DFT results

CuBe2AlB2 (No. 115) | r2SCAN meta-GGA | net magnetization 0.0 μB per atom
NiAuZn (P4mm) | r2SCAN meta-GGA | net magnetization 0.0 μB per atom
LiPt2Cu (No. 10) | r2SCAN meta-GGA | net magnetization 0.0 μB per atom
CePt5Si (No. 123) | r2SCAN meta-GGA | net magnetization 0.0 μB per atom